Computed values

Within ωB97M-V/SMD//B3LYP-D4, the fourth intermediate in the aqueous cleavage of the Si-O bond of Si(OSiH3)F2-OSiH3 (a cluster model of SiO2) by OH⁻ (6 further explicit waters, etchant at 1 mol/L, associative path; at this point: adduct) is found to have a Wiberg bond index of the Si–O bond to the leaving group of 0.54, an IAO atomic charge at the Si centre of 1.88 e and a net atomic charge of the leaving O from IAO population analysis of -1.01 e.
the reaction Zr(CH3)2Cp2* + H* → Zr(CH3)Cp2* + CH4* on Al-terminated D023-ZrAl3(110) was studied in RPBE//rev-vdW-DF2 (remark: this method puts whole depositions too far uphill), where its ΔE of reaction with adsorbates at infinite separation equals -0.79 eV.
CH₃CH(CH₃)OH(ads) → CH₃C(CH₃)OH(ads) + H(ads) on Ru(0001) with 2.9 nm⁻² of preadsorbed trimethylenemethane (1.02 nm² cell, tmm: trimethylenemethane) was studied in RPBE//rev-vdW-DF2 (remark: it binds differently on the clean surface), where its change in transition-state energy from the clean surface, with both energies relative to the gas equals 1.97 eV.
Within r2SCAN, a Ca_{Re} center in Re (rhenium) (#194) is found to have a net Bader charge of calcium of 1.13 e, a magnetic moment on the Ca atom of 0 μB, a trace of the relaxation volume tensor of 7.8 Å³ and a minimum Ca-Re distance of 2.84 Å.
Within DD-r²SCAN, a P_{In} center in InP (indium phosphide) (net spin 1 μB at charge +1 and 0 μB at charge 0, in a metastable form at charge 0) (remark: such barriers missed their lab check, and real ones can be far lower) is found to have a classical thermal barrier for electron capture from the 1D configuration-coordinate model, starting charge state +1 of 0.02 eV, a ΔEb for e⁻ capture (Marcus), initial charge state +1 of 0.01 eV, a classical hole-capture energy barrier from the crossing of the configuration-coordinate curves, initial charge 0 of 1.54 eV and a Marcus barrier for valence-band hole capture by the 0 charge state of 1.09 eV.
Within binary-encounter-Bethe (BEB) theory on G0W0 levels//ωB97X-D3(BJ), gaseous TiH4 (name: titanium tetrahydride) (remark: not checked against measurements) is found to have a total electron ionization cross section at 100 eV of 5.66 Å², a total electron ionization cross section at 200 eV of 4.44 Å², a total electron ionization cross section at 500 eV of 2.60 Å² and a total electron ionization cross section at 1000 eV of 1.58 Å².
Within harmonic transition-state theory on optB88-vdW//rev-vdW-DF2, the elementary step CH₂CHC* + O* → CHCHC* + OH* on Pt(111) (remark: the same calculation in rev-vdW-DF2 missed its lab check on barriers) is found to have a base-10 logarithm of the per-site forward rate constant in s⁻¹ at 200 °C and unit coverages of -0.8, a base-10 logarithm of the per-site forward rate constant in s⁻¹ at 300 °C and unit coverages of 1.6, a base-10 logarithm of the per-site forward rate constant in s⁻¹ at 400 °C and unit coverages of 3.3 and a log10 of the reverse rate constant in s⁻¹ at 300 °C, per site at unit coverages of 5.1.
Within HSE06-D3(BJ)//r²SCAN+rVV10, the etch step (*NH)(*O)SiF2 + HF(g) + HF(g) → (*NH)SiF3 + *OH + HF(g) (HF breaking the Si-O back bond, with a second HF as the proton's relay; once the site has reacted with 1 HF) on a-Si₂N₂O (1.7 NH₂ nm⁻², 3.4 OH nm⁻², 3.4 NH nm⁻²) (at the Si that starts bonded to F at 1.58, F at 1.60, O at 1.62 and N at 1.68 Å, whose 1.62 Å bond breaks, 1.18 nm² cell) (remark: not checked against measurements; one patch of a glass that a learned potential made; one site of one small amorphous model; the surface is metastable, as it has a lower form) is found to have a ΔE on going from isolated reactants to isolated products at the preferred site among those tested of -0.67 eV.
Within RPBE, S solute at the Σ5(310)[001] STGB in bcc W (one solute atom per 0.79 nm²) (remark: only its sign in r2SCAN was checked against measurements) is found to have a Rice-Wang change in work of separation per solute atom, solute at its most stable site on either fracture surface (negative if embrittling) of -3.13 eV.
the gas-phase silylation MoO2(acac)2 + SiH2Cl2 → MoO2(SiHCl2)(acac) + Hacac (Hacac: acetylacetone (enol), acac: acetylacetonate) was studied in ωB97X-D3(BJ) (remark: a species has a lower, rearranged form), where its entropy of reaction at 298 K and 1 bar equals 30.0 J/(mol K) and its zero-point energy correction to the reaction enthalpy equals 5.4 kJ/mol.
Within vdW-DF2, ZrCl4 adsorbed on bare tetragonal W2N(001), of the β-Mo2N type (coverage 0.68 per nm², intact) (remark: the same calculation in r2SCAN+rVV10 missed its lab check; the surface is metastable, as it has a lower form) is found to have an E_ads (negative for stable adsorption) of -3.35 eV.
Within rev-vdW-DF2, the band of the symmetric Ti-F stretch of F bonded to three Ti (mixed with the motion of the slab's own bonds; the lower in wavenumber of 2 such; 11 modes per cell) on TiN(111), with a full layer of F in the places of the next N (0.9 nm² cell) (remark: such values missed their lab check in r2SCAN+rVV10; an idealized termination; less sure, as it couples to atoms that were held) is found to have a mean harmonic wavenumber weighted by IR intensity of 413 cm-1.